Computed values

Formula & Functional & D_calc [g/cm3] & ΔE vs. competing phases [meV atom⁻¹] & Crystal binding energy relative to isolated atoms [eV atom⁻¹] & experiment \\
\hline
alpha-NaSbS₂ & DFT-r2SCAN & 3.56 & -55 & 3.19 & NaSbS2 (β, NaCl type, high-temperature modification, Fm-3m): density 3.6 g/cm³ (X-ray density) \\